First-principles data

Q: What does r2SCAN give for In4SnS4 in Pa-3?
A: The enthalpy of formation is -0.66 eV per atom.

Task: estimate the an optimally tuned hybrid (PBE-based) result for scheelite-type strontium tungstate.
Answer: tuned amount of Fock exchange in the short range 25.7 % and spread of the Wannier function used for tuning 1.08 Å²

Q: What does r2SCAN give for cubic Hg1 Tl1 Y2 (331) in Fm-3m?
A: The work function is 3.53 eV.

Task: estimate the r2SCAN result for monoclinic Ga1 Pd2 Te1 in P2_1/c.
Answer: elastic shear modulus 31 GPa and E 84 GPa

Q: What does r2SCAN give for the palladium interstitial in orthorhombic Ni3B (trinickel boride) in Pnma (remark: with one Ni atom pushed out of its site)?
A: The ΔV_rel(Pd_i) is 19.0 Å3.

Task: estimate the HSEsol result for cubic CdPo (cadmium polonide) in F-43m.
Answer: calculated band gap E_g 0.11 eV

Task: estimate the r2SCAN+rVV10 result for monoclinic Cu1 Rh1 Te4 in P2/m.
Answer: lowest E_f (antisite pair) 0.79 eV

Task: estimate the r2SCAN result for the (110) surface of LaAg2In in Fm-3m.
Answer: γ_surf 0.98 J/m^2

Task: estimate the HSE06 result for hexagonal N2 Nb1 Sc1 in P6_3/mmc.
Answer: calculated E_g^dir 0.43 eV and calculated electronic band gap E_g with SOC included 0.37 eV

Q: What does r2SCAN give for hexagonal Ga2 Ir3 Y1 (10-11) in P6/mmm?
A: The E_ad (intact H2O, r2SCAN) is -1.15 eV.

Task: estimate the r2SCAN result for rhombohedral Mg1 N1 Sc2 in R-3m.
Answer: ρ_calc 3.01 g/cm^3, energy above the convex hull of competing phases 34 meV/atom, E_coh 4.72 eV per atom and electronic DOS g(E_F) 0.48 per eV per atom

Task: estimate the BEEF-vdW result for tetragonal Eu1 In5 Ni1 in P4/mmm.
Answer: calculated band gap E_g 0.00 eV

Q: What does r2SCAN+rVV10 give for tetragonal As1 Cu1 Tl1 in P4/nmm?
A: The bulk modulus B is 41 GPa.

Q: What does HSE06+D3 give for r-boron monosulfide?
A: The magnetic moment is 0.00 Bohr magnetons per atom.

Task: estimate the r2SCAN+rVV10 result for the (111) surface of Be2Ge2AsP3 in C2 (remark: may be polar).
Answer: γ_surf 1.38 J/m^2

Q: What does PBEsol give for Mo4N3 in Imm2?
A: The calculated band gap E_g is 0.00 eV.

Q: What does r2SCANh give for monoclinic As12 Ge8 Mg8 N1 P3 in C2?
A: The calculated band gap E_g is 1.62 eV.

Q: What does r2SCANh give for orthorhombic Bi16 Mg7 O48 Sc1 in Fmmm?
A: The magnetic moment is 0.00 Bohr magnetons per atom.

Q: What does RPBE give for monoclinic Pt1 Sr2 Zn3 (20-1) in Cm?
A: The C adsorption energy (RPBE) is 3.32 eV.

Task: estimate the r2SCAN result for the (111) surface of KB6 in Pm-3m (slab: large).
Answer: E_ads(O) from r2SCAN -1.37 eV

Task: estimate the r2SCAN result for tetragonal Ge2 La1 Mn2 (104) in I4/mmm.
Answer: γ_surf 1.12 J/m^2

Q: What does r2SCAN give for tetragonal Ir5 Ru4 in I4/mmm?
A: The ρ_calc is 18.14 g/cm^3, the energy above the convex hull of competing phases is 26 meV/atom, the E_coh is 6.76 eV per atom and the electronic DOS g(E_F) is 0.87 per eV per atom.

Task: estimate the r2SCAN result for rhombohedral N4 Th1 Y4 in R-3m.
Answer: cell volume per atom 17.4 Å³ per atom

Q: What does r2SCAN+U give for LiMn2O3 in P1?
A: The calculated band gap E_g is 0.29 eV.

Q: What does r2SCAN give for ZnZr4N3 in P63/mmc?
A: The enthalpy of formation is -1.50 eV per atom.

Q: What does RPBE give for orthorhombic In2 Sb1 Te3 (105) in Immm?
A: The work function is 4.32 eV.

Task: estimate the r2SCAN+rVV10 result for the (101) surface of Co3Al2B2 in Cmmm.
Answer: γ_surf 2.07 J/m^2

Task: estimate the HSE06 result for rhombohedral Ba3 O4 Zn1 in R-3c.
Answer: cell volume per atom 18.6 Å³ per atom

Q: What does r2SCAN give for orthorhombic SrNb2O6 (strontium metaniobate) in Pbcn?
A: The magnetic moment is 0.00 Bohr magnetons per atom.

Q: What does r2SCAN+rVV10 give for L12 Zr3Al?
A: The enthalpy of formation is -0.31 eV per atom.

Q: What does r2SCAN give for CsCl-type YZn?
A: The ρ_calc is 5.65 g/cm^3, the energy above the convex hull of competing phases is -24 meV/atom, the E_coh is 3.19 eV per atom and the electronic DOS g(E_F) is 0.93 per eV per atom.

Task: estimate the r2SCAN result for a neutral missing magnesium atom in tetragonal Ir2 Mg1 Si1 in P4/mmm (magnesium-rich environment).
Answer: E_form 2.52 eV